Simulation summary

## Y2Al2GeSi (space group C2/m)
PET-OMAD-S (machine-learned potential) results
G_Hill: 58.56 GPa
E_Hill: 143.0 GPa

## zinc-blende AlP (space group F-43m), Se substituting for P, 1 in 16
PBE results
remark: doubtful
net spin magnetisation per cell: 0.107 Bohr magnetons
maximum site-projected spin moment: 0.002 Bohr magnetons

## monoclinic Al8Co3 (space group C2/m, monoclinic), neutral Al vacancy (VAl) (site 4 of 4), 33-atom host supercell
PBE results
density of states within about 0.4 eV of the Fermi energy: 0.390 states/eV per atom

## (100) monoclinic MgO3Si surface (space group C2/m, monoclinic), 20.8 Å thick layer
HSE06@PBE results
calculated band gap: 4.96 eV
experiment: bulk MgO3Si (enstatite, Pbca): band gap = 8.8 eV (300 K, normal-incidence specular reflectance)